MS0 gives B6N5As (Pmm2) a mean density of states in a window of roughly ±0.4 eV centred on EF of 0.023 states/eV per atom.

DFT (r2SCAN) predicts that TaWV2S8 (Pmm2) (+2.4% biaxial strain in the (010) plane, other dimensions held) has a mean density of states in a window of roughly ±0.4 eV centred on EF of 0.279 states/eV per atom, an electron spin polarization in an energy window around EF of -28.18 % and a maximum local spin moment of 1.336 μB.

optPBE-vdW gives Ba3Ti2S6 (I4/mmm) a mean density of states in a window of roughly ±0.4 eV centred on EF of 0.688 states/eV per atom, an electron spin polarization in an energy window around EF of 25.57 % and a maximum local spin moment of 0.296 μB.

DFT (PBEsol) predicts that V3PdAu (Fmm2) (remark: doubtful: it relaxed to a cell whose proportions differ from the given one's by over 8%) has a mean density of states in a window of roughly ±0.4 eV centred on EF of 0.847 states/eV per atom and a maximum zone-centre phonon frequency ω_max of the modelled cell of 320.1 cm⁻¹.

PBEsol+SOC predicts that Co2AgAl2 (Cm) has a mean density of states in a window of roughly ±0.4 eV centred on EF of 0.853 states/eV per atom, a maximum local spin moment of 1.100 μB and a maximum magnitude of the site-projected orbital moment of 0.091 μB.

rVV10 gives MnMoS4 (P2/m) (remark: doubtful) a mean density of states in a window of roughly ±0.4 eV centred on EF of 0.517 states/eV per atom, an electron spin polarization in an energy window around EF of -9.82 %, a maximum zone-centre phonon frequency ω_max of the modelled cell of 369.8 cm⁻¹ and a maximum local spin moment of 2.244 μB.

DFT (PBEsol) predicts that Zn5Sn3Se8 (R-3m) has a mean density of states in a window of roughly ±0.4 eV centred on EF of 0.174 states/eV per atom.

DFT (r2SCAN) gives Ti3V3C4Si2 (P3m1) (on the lattice of Ti3Ta3C4Si2) a mean density of states in a window of roughly ±0.4 eV centred on EF of 0.478 states/eV per atom.

r2SCAN+D3(BJ) gives SnTiTe4 (P2/m) a mean density of states in a window of roughly ±0.4 eV centred on EF of 0.484 states/eV per atom and a maximum zone-centre phonon frequency ω_max of the modelled cell of 240.3 cm⁻¹.

optB88-vdW gives Ta3Ir6CuAu2 (Immm) a mean density of states in a window of roughly ±0.4 eV centred on EF of 0.601 states/eV per atom.

r2SCAN+SOC predicts that Ta4ZrNbC2N4 (Cm) has a mean density of states in a window of roughly ±0.4 eV centred on EF of 0.319 states/eV per atom.

rVV10 gives Ba2As (I4/mmm) a mean density of states in a window of roughly ±0.4 eV centred on EF of 0.664 states/eV per atom.